Computed values

rev-vdW-DF2 gives monoclinic HfTi$_2$N$_3$ [P2$_1$/m] an electronic density of states near the Fermi level (within about 0.4 eV) of 0.387 states/eV per atom. r2SCAN gives tetragonal WMnFeGa [P4$_2$22] an electronic density of states near the Fermi level (within about 0.4 eV) of 0.408 states/eV per atom.